DFT results

rutile MnF2 (P42/mnm), (001) surface, 9.9 Å film by HSE03 (remark: not the ground state) -> E_vac − E_CBM 2.44 eV
LaCu2 (P6/mmm), (11-20) surface, 10.7 Å film by DFT-PBE -> density of states within about 0.2 eV of the Fermi energy 0.817 states/eV per atom
SbVC2 (R3m, rhombohedral), two-dimensional structure, 2 layers by DFT-HSE06 (remark: doubtful: the step to a band edge, which was taken from another method's bands, may not hold here) -> theoretical lowest direct bandgap 1.585 eV
GaAlN2 (Cm), neutral N vacancy (site 4 of 6), 24-atom cell, from the pure elements by SevenNet-l3i5 (machine-learned potential) -> energy of formation 5.28 eV